DFT results

compound	symmetry	system	method	remark	highest phonon wavenumber at q = 0 (without LO–TO splitting) [cm⁻¹]
CuGa3As2Se2	P-4m2	-	PBEsol	without LO-TO splitting	270
In4PAsSb2	R3m	at 1.5 GPa	r2SCAN	without LO-TO splitting	308
RhPSe	P2_13	-	r2SCAN	without LO-TO splitting	395
Al4InAs2Sb3	Cm	+2% uniaxial strain along [010]	PET-OMAD-S+D3(BJ) (machine-learned potential)	without LO-TO splitting	348
B19 PtTi	-	+2.25% shear strain between [100] and [010]	PET-OMat-S (machine-learned potential)	without LO-TO splitting	238
CaGa2P2O7	R32	on the lattice of CaGa2As2O7	HSE06	without LO-TO splitting	1019
SrAuCuSi2	I-4m2	-1.6% uniaxial strain along [001]	PET-OMAD-S (machine-learned potential)	without LO-TO splitting	395
Pt2Ti3Si	P4/mmm	-	LDA	without LO-TO splitting	369
Zr2SSe2Te	Cm	-	HSE06+D3(BJ)	without LO-TO splitting	315
Ti2VSiC4	P3m1	-1.5% uniaxial strain along [11-20], other dimensions held	PBEsol	without LO-TO splitting	790
GaAlCaPo4	I222	-	HISS	without LO-TO splitting	303
AlPt	Pmmn	-	HSE06	without LO-TO splitting	337
B2 ruthenium aluminide	-	+4.5% shear strain between [001] and [110]	r2SCAN	without LO-TO splitting	355
Sn3AgBa	I4mm	on the lattice of BaCuSn3	PBEsol	without LO-TO splitting	195
Ag3Au2	R-3m	-	r2SCAN	without LO-TO splitting	155
Sn3Zn4GeN8	P1	at 15 GPa	PET-OMat-S+D3(BJ) (machine-learned potential)	without LO-TO splitting	757